Relaxed structures from a DFT study of these cases, among others:
- the reaction Sc(OCH3)* + F* + CH3OH(g) → Sc(OCH3)2* + HF(g) at a top Sc atom (originally bonded to 6 F) on ScF3(100) at its sixfold site
- the reaction Sc(OCH3)2* + F* → Sc vacancy + ScF(OCH3)2(g) at a top Sc atom (originally bonded to 6 F) on ScF3(100) at its sixfold site
- the reaction Sc* + 3 F* → Sc vacancy + ScF3(g) at a top Sc atom (originally bonded to 6 F) on ScF3(100) at its sixfold site
- the reaction Sc* + 3 F* + 2 CH3OH(g) → Sc vacancy + ScF(OCH3)2(g) + 2 HF(g) at a top Sc atom (originally bonded to 6 F) on ScF3(100) at its sixfold site
- the etch reaction ScF3(s) + 2 CH3OH(g) → ScF(OCH3)2(g) + 2 HF(g) of bulk ScF3 (Pm-3m)
- the reaction Sc(OCH3)* + F* + Si(CH3)3(OCH3)(g) → Sc(OCH3)2* + SiF(CH3)3(g) at a top Sc atom (originally bonded to 6 F) on ScF3(100) at its sixfold site
- the reaction Sc* + 3 F* + 2 Si(CH3)3(OCH3)(g) → Sc vacancy + ScF(OCH3)2(g) + 2 SiF(CH3)3(g) at a top Sc atom (originally bonded to 6 F) on ScF3(100) at its sixfold site
- a top Sc atom (originally bonded to 6 F) carrying 1 OCH3 (the surface has 1 F fewer) on ScF3(100) at its sixfold site

They can include metastable forms and reference structures, such as a clean host or a free molecule. Learned potentials proposed many of the starting structures, and made any amorphous part.

A slab (C2F88H6O2Sc30), relaxed in r2SCAN+rVV10 with the first 35 atoms held:
128
Lattice="12.7155 0 0 0 12.7155 0 0 0 32.5" pbc="T T F"
F 8.837 1.39 6.002
F 1.21 3.934 6.002
F 6.298 6.477 6
F 11.379 9.02 6.001
F 3.749 11.561 6.002
Sc 8.912 1.263 7.825
Sc 1.282 3.806 7.824
Sc 6.368 6.349 7.822
Sc 11.455 8.892 7.823
Sc 3.825 11.435 7.824
F 10.866 0.598 7.906
F 0.639 1.844 7.917
F 3.237 3.141 7.907
F 5.725 4.387 7.915
F 8.323 5.684 7.906
F 10.812 6.931 7.918
F 0.694 8.227 7.903
F 3.183 9.474 7.919
F 5.78 10.771 7.904
F 8.268 12.017 7.918
F 4.487 0.663 8.087
F 6.963 1.904 8.101
F 9.573 3.205 8.089
F 12.049 4.447 8.099
F 1.943 5.748 8.091
F 4.419 6.989 8.096
F 7.029 8.292 8.088
F 9.506 9.533 8.1
F 12.117 10.835 8.087
F 1.877 12.076 8.102
Sc 0.005 0.001 8.293
Sc 5.091 2.544 8.293
Sc 10.177 5.087 8.293
Sc 2.548 7.63 8.292
Sc 7.634 10.173 8.293
F 9.013 1.138 9.972
F 1.349 3.661 9.97
F 6.442 6.248 9.974
F 11.519 8.784 9.972
F 3.913 11.302 9.967
F 12.602 0.151 10.214
F 4.991 2.69 10.201
F 10.1 5.222 10.208
F 2.477 7.796 10.203
F 7.536 10.3 10.212
Sc 8.923 1.258 11.923
F 7.002 1.89 11.921
Sc 1.293 3.802 11.92
F 1.921 5.719 11.912
Sc 6.373 6.346 11.927
Sc 11.451 8.895 11.924
Sc 3.813 11.433 11.919
F 1.895 12.064 11.877
F 4.468 0.633 11.984
F 9.557 3.175 12.001
F 12.087 4.432 11.98
F 4.456 6.983 11.986
F 6.997 8.265 12.028
F 9.527 9.519 11.989
F 12.077 10.813 12.016
F 0.661 1.905 12.238
F 3.191 3.17 12.231
F 5.748 4.444 12.167
F 8.277 5.721 12.214
F 10.833 6.988 12.196
F 0.639 8.267 12.21
F 3.198 9.525 12.23
F 5.714 10.813 12.25
F 8.293 12.072 12.192
F 10.822 0.635 12.29
Sc 5.112 2.528 12.257
Sc 10.192 5.075 12.27
Sc 2.551 7.61 12.255
Sc 7.631 10.166 12.279
Sc 0.026 12.703 12.291
F 3.602 11.661 13.947
F 8.738 1.43 13.973
F 1.218 4.038 13.976
F 6.284 6.449 13.999
F 11.356 9.033 13.983
F 5.25 2.465 14.207
F 10.26 4.962 14.227
F 2.581 7.356 14.197
F 7.685 10.069 14.238
F 0.249 12.531 14.243
F 3.256 9.491 15.816
F 10.797 0.612 15.912
Sc 8.929 1.258 15.875
Sc 1.312 3.828 15.883
Sc 6.375 6.342 15.915
Sc 11.443 8.9 15.896
Sc 3.788 11.431 15.861
F 3.196 3.21 16.018
F 4.502 0.572 16.125
F 0.743 1.941 16.076
F 8.255 5.713 16.11
F 10.853 7.012 16.142
F 0.604 8.241 16.052
F 8.305 12.104 16.139
F 5.797 4.464 16.202
F 5.67 10.784 16.179
F 7.088 1.877 16.343
Sc 5.121 2.508 16.349
F 9.578 3.093 16.284
F 12.163 4.403 16.281
F 4.51 6.92 16.297
Sc 2.565 7.626 16.313
F 6.991 8.19 16.295
F 9.581 9.484 16.271
F 12.084 10.72 16.314
Sc 10.205 5.062 16.372
F 1.921 5.657 16.396
Sc 7.622 10.162 16.387
Sc 0.043 12.705 16.399
O 2.037 11.929 16.705
C 2.374 11.556 18.041
F 2.517 8.029 18.111
H 3.407 11.136 18.094
O 12.479 0.218 18.206
F 4.892 2.519 18.172
F 10.145 5.153 18.202
F 7.626 10.263 18.217
H 1.724 10.762 18.41
H 2.355 12.419 18.706
C 12.239 0.399 19.566
H 11.165 0.468 19.768
H 12.713 1.318 19.926
H 12.637 12.273 20.146

A slab (C2F88H6O2Sc30), relaxed in r2SCAN+rVV10 with the first 35 atoms held:
128
Lattice="12.7155 0 0 0 12.7155 0 0 0 32.5" pbc="T T F"
F 8.837 1.39 6.002
F 1.21 3.934 6.002
F 6.298 6.477 6
F 11.379 9.02 6.001
F 3.749 11.561 6.002
Sc 8.912 1.263 7.825
Sc 1.282 3.806 7.824
Sc 6.368 6.349 7.822
Sc 11.455 8.892 7.823
Sc 3.825 11.435 7.824
F 10.866 0.598 7.906
F 0.639 1.844 7.917
F 3.237 3.141 7.907
F 5.725 4.387 7.915
F 8.323 5.684 7.906
F 10.812 6.931 7.918
F 0.694 8.227 7.903
F 3.183 9.474 7.919
F 5.78 10.771 7.904
F 8.268 12.017 7.918
F 4.487 0.663 8.087
F 6.963 1.904 8.101
F 9.573 3.205 8.089
F 12.049 4.447 8.099
F 1.943 5.748 8.091
F 4.419 6.989 8.096
F 7.029 8.292 8.088
F 9.506 9.533 8.1
F 12.117 10.835 8.087
F 1.877 12.076 8.102
Sc 0.005 0.001 8.293
Sc 5.091 2.544 8.293
Sc 10.177 5.087 8.293
Sc 2.548 7.63 8.292
Sc 7.634 10.173 8.293
F 8.979 1.157 9.977
F 1.332 3.688 9.985
F 6.417 6.259 9.978
F 11.499 8.748 9.973
F 3.903 11.321 9.984
F 12.622 0.186 10.193
F 5.036 2.643 10.211
F 10.118 5.246 10.206
F 2.491 7.796 10.205
F 7.537 10.3 10.214
F 12.135 10.807 11.84
Sc 8.92 1.275 11.93
F 1.971 5.717 11.908
Sc 6.369 6.35 11.935
Sc 11.46 8.912 11.925
Sc 3.818 11.429 11.937
F 1.921 12.13 11.942
F 4.518 0.605 12.048
F 7.023 1.945 12.023
F 9.593 3.178 12.004
Sc 1.286 3.81 11.963
F 12.091 4.497 12.015
F 4.474 7.036 12.032
F 7.036 8.26 12.045
F 9.551 9.58 12.007
F 10.802 0.588 12.208
F 0.571 1.92 12.183
F 3.174 3.108 12.192
F 5.693 4.462 12.177
F 8.259 5.689 12.158
F 10.783 7.034 12.244
F 0.625 8.231 12.21
F 3.152 9.541 12.209
F 8.235 12.104 12.194
Sc 0.011 12.706 12.216
Sc 5.098 2.531 12.277
Sc 10.189 5.099 12.26
Sc 2.547 7.608 12.263
Sc 7.638 10.175 12.278
F 5.702 10.769 12.268
F 8.93 1.396 14.005
F 1.283 4.066 13.976
F 6.354 6.42 14.015
F 11.455 9.197 13.994
F 3.591 11.558 14.003
F 5.208 2.449 14.231
F 10.164 5.027 14.217
F 2.588 7.434 14.219
F 7.733 10.096 14.238
F 12.678 12.262 14.155
F 1.128 1.654 14.906
Sc 8.999 1.302 15.918
Sc 1.264 3.508 15.891
Sc 6.407 6.329 15.934
Sc 11.534 9.061 15.912
Sc 3.807 11.364 15.903
Sc 0.239 0.254 16.051
F 12.134 4.32 16.062
F 10.911 7.137 16.097
F 0.647 8.313 16.108
F 3.229 9.464 16.105
F 5.702 10.766 16.126
F 4.529 0.5 16.2
F 10.92 0.7 16.186
F 3.205 3.081 16.156
F 5.827 4.439 16.196
F 8.292 5.749 16.232
F 8.397 12.128 16.159
F 7.134 1.856 16.269
F 9.588 3.158 16.299
Sc 10.285 5.152 16.329
F 1.885 5.475 16.31
F 4.527 6.884 16.287
Sc 2.528 7.438 16.346
F 7.025 8.202 16.268
F 9.65 9.57 16.295
Sc 5.144 2.47 16.37
Sc 7.671 10.177 16.371
F 12.152 10.912 16.428
O 1.994 12.032 16.656
O 0.515 1.981 17.191
C 1.874 11.748 18.056
F 5.098 2.459 18.207
F 10.424 5.165 18.166
F 2.458 7.688 18.166
F 7.617 10.282 18.202
H 2.077 10.69 18.255
C 12.578 2.237 18.433
H 12.037 3.187 18.403
H 0.851 11.938 18.411
H 2.549 12.388 18.633
H 11.85 1.448 18.656
H 0.596 2.27 19.243

A slab (C2F88H6O2Sc30), relaxed in r2SCAN+rVV10 with the first 35 atoms held:
128
Lattice="12.7155 0 0 0 12.7155 0 0 0 32.5" pbc="T T F"
F 8.837 1.39 6.002
F 1.21 3.934 6.002
F 6.298 6.477 6
F 11.379 9.02 6.001
F 3.749 11.561 6.002
Sc 8.912 1.263 7.825
Sc 1.282 3.806 7.824
Sc 6.368 6.349 7.822
Sc 11.455 8.892 7.823
Sc 3.825 11.435 7.824
F 10.866 0.598 7.906
F 0.639 1.844 7.917
F 3.237 3.141 7.907
F 5.725 4.387 7.915
F 8.323 5.684 7.906
F 10.812 6.931 7.918
F 0.694 8.227 7.903
F 3.183 9.474 7.919
F 5.78 10.771 7.904
F 8.268 12.017 7.918
F 4.487 0.663 8.087
F 6.963 1.904 8.101
F 9.573 3.205 8.089
F 12.049 4.447 8.099
F 1.943 5.748 8.091
F 4.419 6.989 8.096
F 7.029 8.292 8.088
F 9.506 9.533 8.1
F 12.117 10.835 8.087
F 1.877 12.076 8.102
Sc 0.005 0.001 8.293
Sc 5.091 2.544 8.293
Sc 10.177 5.087 8.293
Sc 2.548 7.63 8.292
Sc 7.634 10.173 8.293
F 8.918 1.155 9.967
F 1.336 3.685 9.973
F 6.414 6.213 9.975
F 11.513 8.797 9.971
F 3.831 11.333 9.974
F 0.017 0.097 10.219
F 5.048 2.686 10.213
F 10.095 5.223 10.206
F 2.482 7.771 10.208
F 7.594 10.325 10.202
Sc 8.904 1.259 11.923
Sc 1.272 3.805 11.925
Sc 6.36 6.349 11.927
F 6.991 8.263 11.932
Sc 11.447 8.894 11.924
Sc 3.812 11.44 11.927
F 4.43 0.648 11.973
F 10.814 0.636 12.046
F 9.516 3.19 11.991
F 12.067 4.425 11.998
F 1.898 5.727 11.985
F 4.441 6.976 12.007
F 9.531 9.529 12.021
F 12.083 10.808 12.036
F 6.987 1.886 12.074
F 5.72 10.808 12.117
F 0.654 1.904 12.231
F 3.178 3.189 12.199
F 5.735 4.448 12.24
F 8.259 5.726 12.212
F 10.822 6.99 12.164
F 0.635 8.266 12.195
F 3.186 9.537 12.215
F 1.896 12.065 12.157
F 8.271 12.072 12.236
Sc 5.085 2.535 12.281
Sc 10.172 5.08 12.267
Sc 2.544 7.621 12.271
Sc 7.623 10.158 12.257
Sc 12.7 12.712 12.307
F 9.043 1.376 13.965
F 1.216 3.975 13.985
F 6.308 6.55 13.998
F 11.385 8.988 13.989
F 3.912 11.567 13.982
F 5.116 2.399 14.24
F 10.248 5.047 14.224
F 2.6 7.502 14.228
F 7.57 9.934 14.2
F 12.492 12.681 14.269
F 8.175 12.085 15.812
Sc 8.902 1.246 15.894
Sc 1.263 3.818 15.898
Sc 6.349 6.376 15.911
Sc 11.428 8.895 15.904
Sc 3.79 11.455 15.891
F 1.918 12.054 16.02
F 0.589 1.968 16.102
F 9.496 3.147 16.139
F 3.125 3.154 16.124
F 5.747 4.486 16.091
F 8.22 5.751 16.142
F 0.583 8.239 16.093
F 3.169 9.577 16.115
F 10.809 7.035 16.236
F 9.557 9.507 16.187
F 5.638 10.772 16.211
F 4.42 0.57 16.349
F 7.036 1.855 16.324
F 12.133 4.452 16.27
F 1.914 5.654 16.311
F 4.491 6.965 16.293
Sc 7.607 10.183 16.322
F 12.049 10.715 16.348
Sc 12.678 0 16.44
Sc 5.092 2.533 16.384
Sc 10.162 5.067 16.37
Sc 2.533 7.625 16.373
F 6.965 8.21 16.391
O 10.604 0.559 16.711
C 10.094 0.388 18.034
H 9.012 0.655 18.09
F 7.785 10.518 18.126
F 5.013 2.703 18.207
F 10.106 5.014 18.204
F 2.46 7.78 18.199
O 0.277 0.031 18.254
H 10.144 12.06 18.349
H 10.614 1.033 18.741
C 0.541 0.043 19.621
H 1.528 12.336 19.833
H 0.519 1.067 20.011
H 12.51 12.168 20.166

A slab (C2F88H6O2Sc30), relaxed in r2SCAN+rVV10 with the first 35 atoms held:
128
Lattice="12.7155 0 0 0 12.7155 0 0 0 32.5" pbc="T T F"
F 8.837 1.39 6.002
F 1.21 3.934 6.002
F 6.298 6.477 6
F 11.379 9.02 6.001
F 3.749 11.561 6.002
Sc 8.912 1.263 7.825
Sc 1.282 3.806 7.824
Sc 6.368 6.349 7.822
Sc 11.455 8.892 7.823
Sc 3.825 11.435 7.824
F 10.866 0.598 7.906
F 0.639 1.844 7.917
F 3.237 3.141 7.907
F 5.725 4.387 7.915
F 8.323 5.684 7.906
F 10.812 6.931 7.918
F 0.694 8.227 7.903
F 3.183 9.474 7.919
F 5.78 10.771 7.904
F 8.268 12.017 7.918
F 4.487 0.663 8.087
F 6.963 1.904 8.101
F 9.573 3.205 8.089
F 12.049 4.447 8.099
F 1.943 5.748 8.091
F 4.419 6.989 8.096
F 7.029 8.292 8.088
F 9.506 9.533 8.1
F 12.117 10.835 8.087
F 1.877 12.076 8.102
Sc 0.005 0.001 8.293
Sc 5.091 2.544 8.293
Sc 10.177 5.087 8.293
Sc 2.548 7.63 8.292
Sc 7.634 10.173 8.293
F 8.98 1.187 9.984
F 1.372 3.775 9.976
F 6.439 6.258 9.977
F 11.535 8.851 9.986
F 3.887 11.353 9.983
F 12.599 0.045 10.201
F 5.02 2.638 10.213
F 10.085 5.14 10.207
F 2.466 7.706 10.213
F 7.526 10.309 10.206
Sc 8.919 1.278 11.939
F 0.731 1.869 11.943
Sc 1.284 3.797 11.934
Sc 6.372 6.355 11.932
Sc 3.817 11.429 11.939
F 6.985 1.847 12.031
F 12.069 4.375 12.035
F 4.435 6.922 12
F 10.892 6.96 12.025
F 6.94 8.293 12.043
Sc 11.452 8.9 11.965
F 9.508 9.497 11.98
F 1.876 11.997 12
F 4.393 0.651 12.079
F 9.492 3.209 12.085
F 1.848 5.725 12.123
F 12.008 10.85 12.12
Sc 0.013 0.007 12.234
F 10.837 0.698 12.195
F 3.212 3.241 12.218
F 5.799 4.429 12.16
F 8.292 5.785 12.21
F 0.672 8.34 12.215
F 3.267 9.502 12.158
F 5.733 10.879 12.225
F 8.332 12.077 12.174
Sc 5.1 2.539 12.274
Sc 10.194 5.1 12.273
Sc 2.551 7.616 12.281
Sc 7.637 10.18 12.263
F 8.917 1.359 14.02
F 1.16 3.639 14.016
F 6.299 6.43 14.007
F 11.263 8.789 13.978
F 3.635 11.493 14.013
F 0.179 0.405 14.178
F 5.203 2.485 14.233
F 10.303 5.139 14.233
F 2.663 7.505 14.233
F 7.652 10.146 14.221
F 12.668 10.733 14.927
Sc 9.014 1.348 15.935
Sc 1.262 3.634 15.938
Sc 6.412 6.362 15.923
Sc 11.622 9.181 15.893
Sc 3.827 11.375 15.923
F 3.155 3.039 16.126
F 8.296 5.767 16.145
F 0.691 8.293 16.125
F 9.669 9.673 16.106
Sc 0.036 12.393 16.074
F 4.536 0.529 16.161
F 10.868 0.578 16.237
F 9.658 3.2 16.217
F 5.8 4.472 16.214
F 1.953 5.512 16.201
F 7.044 8.228 16.244
F 3.27 9.481 16.175
F 5.716 10.797 16.223
F 8.337 12.19 16.178
F 7.147 1.935 16.31
F 12.184 4.413 16.27
F 4.553 6.928 16.312
F 10.942 7.226 16.263
Sc 7.708 10.204 16.343
Sc 5.152 2.498 16.357
Sc 10.297 5.269 16.369
Sc 2.563 7.516 16.368
F 0.637 1.78 16.461
O 2.014 12.053 16.654
O 11.936 10.848 17.203
C 2.238 12.449 18.014
H 2.63 0.751 18.066
F 4.976 2.457 18.188
F 10.207 5.202 18.199
F 2.487 7.572 18.202
F 7.796 10.247 18.183
H 10.139 11.076 18.233
C 11.213 11.022 18.421
H 2.942 11.762 18.507
H 1.311 12.383 18.595
H 11.527 11.94 18.93
H 11.408 10.185 19.097
